Calculated properties

Q: What does PBEsol give for monoclinic Ni2PtCo3 in P2/m (+2.25% strain applied along the [010] axis)?
A: The N(E) within ~0.2 eV of E_F is 1.205 states/eV per atom, the DOS spin polarization near E_F is -70.74 %, the maximum spin magnetic moment on a single atom is 1.771 Bohr magnetons, the strain energy E_s is 6.166 meV/atom and the uniaxial stress (tension positive) is 7.230 GPa.

Q: What does PBEsol give for tetragonal Co4TiGe3 in I4/mmm ((001)-plane biaxial strain: +2.4%, cell clamped out of plane)?
A: The N(E) within ~0.2 eV of E_F is 0.836 states/eV per atom, the DOS spin polarization near E_F is -40.96 %, the maximum spin magnetic moment on a single atom is 0.811 Bohr magnetons, the strain energy E_s is 15.64 meV/atom and the mean in-plane stress σ_∥ (positive = tensile) is 8.521 GPa.